Formula, Space group, System, Functional, K_0 [GPa]
Mn2CoB2, Cmmm, -, r2SCAN, 219
BaRh5As3, Cmcm, -, r2SCAN, 148
Ti3SnN, Pm-3m, -, r2SCAN, 151
BaPt5Ge2, Immm, -, r2SCAN, 144
Al8SbAs7, F-43m, -, r2SCAN, 72
FeGaAl, P4/nmm, -, r2SCAN, 122
FeB-type LaSi, -, no spin, r2SCAN, 70
MnCo3B4, Pm, -, r2SCAN, 269
NbSi, Pnma, -, r2SCAN, 198
Rb3(CO3)F, R-3c, -, r²SCAN+rVV10, 33
Nb3GaC2, P63/mmc, -, r2SCAN, 219
La2SnO2, I4/mmm, -, r2SCAN, 57